PuAg3Li2O6 (C2/m, monoclinic) was studied in r2SCAN+U, where its net moment equals 0.08 μB per atom. Within DFT (r2SCAN), Cd2Gd (P6/mmm, hexagonal) is found to have a net moment of 2.58 μB per atom. Ag4LiCl7 (Cm, monoclinic) was studied in DFT (r2SCAN), where its net moment equals 0.09 μB per atom. FeGeOTe (Pbcm, orthorhombic) was studied in r2SCAN+rVV10, where its net moment equals 0.00 μB per atom. NpSrKCl6 (P-31c, trigonal) was studied in r2SCAN+U, where its net moment equals 0.44 μB per atom. Within r2SCAN+rVV10, Rb2BiPuTe4 (P2/m) is found to have a net moment of 0.00 μB per atom. Within DFT (r2SCAN), RhFeCr2N (Pmm2, orthorhombic) is found to have a net moment of 0.00 μB per atom. Within DFT (r2SCAN), MnFeAs (Pnma) is found to have a net moment of 0.64 μB per atom. RhCo2Nb8Sb4 (I-42m, tetragonal) was studied in DFT (r2SCAN), where its net moment equals 0.00 μB per atom. Within r2SCAN+rVV10, Hf2USe6 (C2/m, monoclinic) is found to have a net moment of 0.22 μB per atom. Within DFT (r2SCAN), Bi2AuPuO8 (P-1) is found to have a net moment of 0.08 μB per atom. Within DFT (r2SCAN), Fe3ScGe2 (P6/mmm, hexagonal) is found to have a net moment of 0.00 μB per atom.